Calculated properties

Within PBEsol, Cd$_{\mathrm{Ga}}$ in CrPt$_{6}$Ga (P4/mmm) (on 1 of 4 sublattice sites) is found to have a substitutional energy of 0.85 eV.

Within r²SCAN+rVV10, Au$_{\mathrm{Rh}}$ in Ru$_{2}$RhAl$_{3}$ (P4/mmm) (on 1 of 4 sublattice sites) is found to have a substitutional energy of 1.11 eV.

Pt$_{\mathrm{Fe}}$ in FeSb$_{4}$ (C2) (on 1 of 6 sublattice sites) was studied in HSE06 (remark: doubtful: it includes the strain energy of another functional's geometry), where its substitutional energy equals -1.42 eV.

Within r²SCAN+D3(BJ), Se substituting for Cl in N5S5Cl (C2/c) (1 in 4) is found to have a substitutional energy of 2.51 eV.

Within PBEsol, Cl$_{\mathrm{C}}$ (site 1 of 2) in Ti$_{8}$C$_{4}$N$_{3}$O (R$\bar{3}$m) (on 1 of 8 sublattice sites) is found to have a substitutional energy of 2.69 eV.

Within r²SCAN+rVV10+SOC, Ag$_{\mathrm{Ru}}$ in Mo$_{2}$Ru$_{3}$Ni$_{3}$ (P$\bar{6}$m2) (on 1 of 9 sublattice sites) (remark: doubtful: it includes the strain energy of another functional's geometry) is found to have a substitutional energy of 1.52 eV.

Within r²SCAN+rVV10, Sb$_{\mathrm{As}}$ in chalcopyrite zinc silicon arsenide (on 1 of 16 sublattice sites) is found to have a substitutional energy of 0.78 eV.

Cd$_{\mathrm{Ga}}$ in Y$_{2}$GaSnGe (P2$_{1}$/m) (on 1 of 6 sublattice sites) was studied in r2SCAN, where its substitutional energy equals 1.07 eV.

Within PET-OMat-S (machine-learned potential), Co substituting for Ni (5-fold site) in SrNi2Ga2 (Cmme) (1 in 12) is found to have a substitutional energy of 0.57 eV.

Zn$_{\mathrm{Mg}}$ in MgSc$_{2}$SnO$_{6}$ (R3) (on 1 of 4 sublattice sites) was studied in r²SCAN+D3(BJ), where its substitutional energy equals 3.01 eV.

Zr$_{\mathrm{Ca}}$ in ordered Ba$_{0.5}$Sr$_{0.25}$Ca$_{0.25}$ (Cm) (on 1 of 9 sublattice sites) was studied in rev-vdW-DF2 (remark: doubtful: it includes the strain energy of another functional's geometry), where its substitutional energy equals 2.41 eV.

Al substituting for Fe (next to 4 Co and 4 Fe) in Fe7Co2 (P-3m1) (1 in 28) was studied in SevenNet-l3i5 (machine-learned potential), where its substitutional energy equals -1.25 eV.

Within r2SCAN, Cu$_{\mathrm{Mn}}$ in ScMnPd$_{6}$ (P4/mmm) (on 1 of 4 sublattice sites) is found to have a substitutional energy of 1.32 eV.

Within r²SCAN-L, Zr$_{\mathrm{Zn}}$ in wurtzite zinc selenide (on 1 of 24 sublattice sites) (remark: doubtful: it includes the strain energy of another functional's geometry) is found to have a substitutional energy of 0.90 eV.

Sb$_{\mathrm{Ti}}$ in Hf$_{2}$TiO$_{6}$ (P4$_{2}$/mnm) (on 1 of 4 sublattice sites) was studied in r2SCAN (remark: doubtful), where its substitutional energy equals 6.69 eV.

Within LDA, Al substituting for Ti (6-fold site) in Ti3C2Si (P63/mmc) (1 in 24) (remark: doubtful: it includes the strain energy of another functional's geometry) is found to have a substitutional energy of 3.04 eV.

Within PBEsol+D3(BJ), S$_{\mathrm{O}}$ (site 4 of 4) in LaBiO$_{4}$ (P2$_{1}$/c) (on 1 of 16 sublattice sites) (remark: doubtful: it includes the strain energy of another functional's geometry) is found to have a substitutional energy of 2.21 eV.

Si$_{\mathrm{As}}$ (site 2 of 4) in InGa$_{2}$Al$_{3}$As$_{6}$ (R3) (on 1 of 24 sublattice sites) was studied in HSE06 (remark: doubtful: it includes the strain energy of another functional's geometry), where its substitutional energy equals 2.49 eV.

Zr$_{\mathrm{In}}$ in wolframite-type indium vanadate (P2/c) (on 1 of 4 sublattice sites) was studied in HSE06 (remark: doubtful: it includes the strain energy of another functional's geometry), where its substitutional energy equals -5.97 eV.

Re$_{\mathrm{Sc}}$ in B1 scandium nitride (on 1 of 16 sublattice sites) was studied in vdW-DF (remark: doubtful: it includes the strain energy of another functional's geometry), where its substitutional energy equals 4.44 eV.

Se$_{\mathrm{As}}$ in In$_{2}$GaP$_{2}$As (P$\bar{3}$m1) (on 1 of 4 sublattice sites) was studied in PBEsol, where its substitutional energy equals -1.03 eV.

Within HSE06, Sc$_{\mathrm{Zr}}$ in MgZr$_{2}$As$_{2}$ (P4/mbm) (on 1 of 12 sublattice sites) is found to have a substitutional energy of -0.28 eV.

Within r2SCAN, In substituting for Al in Ni4AlGe (Pmc21) (1 in 4) is found to have a substitutional energy of 1.65 eV.

S$_{\mathrm{N}}$ in Ga$_{7}$N$_{3}$As$_{4}$ (R3) (on 1 of 6 sublattice sites) was studied in mBEEF (remark: doubtful: it includes the strain energy of another functional's geometry), where its substitutional energy equals 0.08 eV.

Within MACE-MPA-0 (machine-learned potential), La$_{\mathrm{Pr}}$ in PrNi$_{2}$Ge$_{2}$ (I4/mmm) (on 1 of 5 sublattice sites) is found to have a substitutional energy of -0.03 eV.

Within r²SCAN+rVV10, Y$_{\mathrm{Zr}}$ in K$_{2}$Li$_{2}$ZrTe$_{4}$ (C2) (on 1 of 4 sublattice sites) (remark: doubtful: it includes the strain energy of another functional's geometry) is found to have a substitutional energy of 0.23 eV.

Within HSE06, Si$_{\mathrm{Ge}}$ in Yb$_{2}$SnGe$_{2}$ (P4/mbm) (on 1 of 12 sublattice sites) (remark: doubtful: it includes the strain energy of another functional's geometry) is found to have a substitutional energy of 0.28 eV.

Within SevenNet-l3i5+D3(BJ) (machine-learned potential), Cl$_{\mathrm{Te}}$ in ordered CdSe$_{0.5}$Te$_{0.5}$ (P3m1) (on 1 of 9 sublattice sites) is found to have a substitutional energy of -0.93 eV.

C$_{\mathrm{N}}$ (site 2 of 2) in Hf$_{5}$N$_{4}$ (R$\bar{3}$m) (on 1 of 16 sublattice sites) was studied in HSE06, where its substitutional energy equals 0.97 eV.

Ta substituting for Al in AlSb (F-43m) (1 in 27) was studied in PET-OMat-S (machine-learned potential), where its substitutional energy equals 2.91 eV.

Zr$_{\mathrm{Hf}}$ (3-fold site) in ordered Hf$_{2}$Se$_{0.5}$S$_{0.5}$ (P$\bar{6}$m2) (on 1 of 16 sublattice sites) was studied in LDA (remark: doubtful: it includes the strain energy of another functional's geometry), where its substitutional energy equals -0.05 eV.

Within vdW-DF2, Hf$_{\mathrm{Ta}}$ in Ta$_{2}$PdSe$_{6}$ (C2/m) (on 1 of 6 sublattice sites) (remark: doubtful: it includes the strain energy of another functional's geometry) is found to have a substitutional energy of -1.36 eV.